formula	symmetry	system	functional	remark	result
Co2Mn0.25V0.75Al	Fm-3m	random alloy	DFT (r2SCAN)	-	mean abs. μ_spin in Co spheres 1.05 Bohr magnetons; mean abs. μ_spin in V spheres 0.15 Bohr magnetons; mean abs. μ_spin in Mn spheres 3.30 Bohr magnetons
Gd0.75Bi1.25Sn2O7	Fd-3m	random alloy	DFT (r2SCAN)	The cell didn't keep the structure that is given, since the atoms of one kind of site moved 0.27 Å together, so its values are those of a distorted form	mean abs. μ_spin in Gd spheres 6.85 Bohr magnetons
Sc3.75Mn1.25Ge3	P63/mcm	random alloy	DFT (r2SCAN)	-	mean abs. μ_spin in Mn spheres 3.98 Bohr magnetons; mean abs. μ_spin in Sc spheres 0.06 Bohr magnetons
Cr0.75Ni0.25Si	P213	random alloy	DFT (r2SCAN)	-	mean abs. μ_spin in Cr spheres 1.33 Bohr magnetons